Calculated properties

Within DFT (LDA), a sheet of VTe2 (two layers, parallel, Te over a hollow) is found to have an E_vac − EF of 5.2 eV.

A freestanding sheet of C (two stacked monolayers, same orientation, carbon over hollow sites) was studied in MS2 (remark: doubtful), where its E_vac − EF equals 4.1 eV.

Within DFT-r2SCAN, a freestanding sheet of B₂CTe (remark: doubtful) is found to have an E_vac − EF of 3.0 eV.

Within RPBE+D3, a freestanding sheet of SnTe₂ (parallel-stacked bilayer with Te directly above non-interfacial Te) is found to have an E_vac − EF of 4.9 eV.

A freestanding sheet of VS₂ (bilayer, parallel stacking, S over V) was studied in DFT (LDA) (remark: doubtful), where its E_vac − EF equals 6.3 eV.

Within optB88-vdW, a freestanding sheet of InAlO₃ (2L, θ = 180°, O aligned over a deeper O atom) (remark: doubtful) is found to have an E_vac − EF of 8.2 eV.

Within MS2, a sheet of CoTe2 (two layers, parallel, Te over a deeper Te) is found to have an E_vac − EF of 5.2 eV.

A sheet of ZrSeTe (two layers, parallel, Se over Se) was studied in DFT (LDA) (remark: doubtful), where its E_vac − EF equals 5.1 eV.

A freestanding sheet of NbNI was studied in PBE+D3(BJ), where its E_vac − EF equals 3.7 eV.

Within PBE+D3(BJ), a sheet of TaSe2 is found to have an E_vac − EF of 5.4 eV.

A freestanding sheet of TaS₂ (bilayer, 180° twist, S on top of S) was studied in PBE+D3(BJ), where its E_vac − EF equals 6.0 eV.

A freestanding sheet of In₂GaSe₄ was studied in r²SCAN+D3(BJ) (remark: doubtful), where its E_vac − EF equals 4.1 eV.

A freestanding sheet of GeSb₂Se₄ (two monolayers in the same orientation, selenium above selenium) was studied in rev-vdW-DF2 (remark: doubtful), where its E_vac − EF equals 4.7 eV.

Within SCAN, a sheet of BSb (two layers, parallel, Sb over Sb) (remark: doubtful) is found to have an E_vac − EF of 4.4 eV.

Within DFT (LDA), a freestanding sheet of NbSeTe (bilayer, parallel stacking, Se over Te) (remark: doubtful) is found to have an E_vac − EF of 5.3 eV.

Within DFT (LDA), a sheet of PtClBr (two layers, parallel, Br over Br) (remark: doubtful) is found to have an E_vac − EF of 5.6 eV.

A freestanding sheet of ZnIn₂S₄ was studied in DFT-PBEsol (remark: doubtful), where its E_vac − EF equals 6.5 eV.

A freestanding sheet of GeSb₂S₄ (180°-twisted bilayer, S-on-Sb stacking) was studied in DFT (LDA) (remark: doubtful), where its E_vac − EF equals 4.8 eV.

Within DFT (LDA), a freestanding sheet of VSSe (remark: doubtful) is found to have an E_vac − EF of 5.7 eV.

A freestanding sheet of InPN₂ (two monolayers in the same orientation, nitrogen above nitrogen) was studied in PBE+D3(BJ) (remark: doubtful), where its E_vac − EF equals 4.2 eV.

Within PBE+D3(BJ), a freestanding sheet of In₂Te₃ is found to have an E_vac − EF of 5.3 eV.

Within PBE+D3(BJ), a freestanding sheet of Pt₂SeTe (bilayer, parallel stacking, Se over Te) (remark: doubtful) is found to have an E_vac − EF of 4.6 eV.

Within DFT (LDA), a freestanding sheet of CrPCl (bilayer, 180° twist, P on top of P) (remark: doubtful) is found to have an E_vac − EF of 6.3 eV.